With DFT-LDA, we obtain for a bilayer of MoSSe (Se-Mo-S from the bottom) on MoSSe (S-Mo-Se from the bottom) in AbA AbA stacking (under a normal load of 2 GPa, stacking sequence read from the bottom, uppercase = anion) (remark: not checked against measurements) an energy (enthalpy) relative to AbA BcB stacking of 137.24 meV per unit cell and an interlayer spacing between the facing atomic planes of 3.539 Å.